Simulation summary

Br4Li2Mg (Cmmm, #65) by r2SCAN => hole mass along the a-axis 1.4 m₀, effective hole mass parallel to b 2.0 m₀, hole effective mass along the c axis 2.7 m₀